Crystal; Symmetry; Case; Method; ΔE relative to the Cm ordered structure (62% unlike pairs) [meV per atom]
SnGe2Si; Cm; Cm order with 50% unlike pairs; GFN1-xTB (tight binding); 26.92